## AgCNS (space group Pnnm, no. 58), cadmium replacing silver, 1 in 8
HSE06 hybrid DFT results
energy of substitution: 0.9 eV

## ramsdellite TiO<sub>2</sub>, hydrogen replacing oxygen (site 2 of 2), 1 in 16
DFT (PBEsol) results
energy of substitution: 4.1 eV

## Pd<sub>2</sub>NiSn<sub>4</sub> (space group R-3m, no. 166), antimony replacing tin (7-fold site), 1 in 16
rev-vdW-DF2 results
remark: doubtful: it includes the strain energy of another functional's geometry
energy of substitution: 0.2 eV

## α-Zn3P2 (space group P42/nmc), Ir substituting for Zn (site 1 of 3), 1 in 24
HSE06 hybrid DFT results
remark: doubtful: it includes the strain energy of another functional's geometry
energy of substitution: 1.6 eV

## Y<sub>3</sub>Sc<sub>2</sub>Sb<sub>3</sub> (space group P6<sub>3</sub>/mcm, no. 193), lutetium replacing yttrium, 1 in 12
HSE06 hybrid DFT results
energy of substitution: 0.3 eV

## YPdTl (space group P31m, no. 157), gold replacing thallium, 1 in 9
DFT (PBEsol) results
energy of substitution: -0.3 eV

## Pu<sub>3</sub>Si<sub>2</sub> (space group P4/mbm, no. 127), gallium replacing silicon, 1 in 12
DFT (PBEsol) results
energy of substitution: 0.6 eV

## Ti3VSi8 (space group C2), Ga substituting for Si (site 5 of 6), 1 in 24
r2SCAN+SOC results
energy of substitution: -0.1 eV

## Pb<sub>6</sub>STe<sub>5</sub> (space group P-3m1, no. 164), antimony replacing lead (site 2 of 3), 1 in 24
DFT (PBEsol) results
remark: doubtful
energy of substitution: 1.0 eV

## Sr<sub>3</sub>PtPd<sub>8</sub> (space group C2/m, no. 12), silver replacing palladium (7-fold site), 1 in 24
OFR2 results
remark: doubtful: it includes the strain energy of another functional's geometry
energy of substitution: 0.3 eV

## CuAl2-type Ta<sub>2</sub>Ni, aluminum replacing nickel, 1 in 8
HSE06 hybrid DFT results
energy of substitution: 0.2 eV

## Zr2PS2 (space group R-3m), I substituting for S, 1 in 14
rVV10 results
energy of substitution: 0.5 eV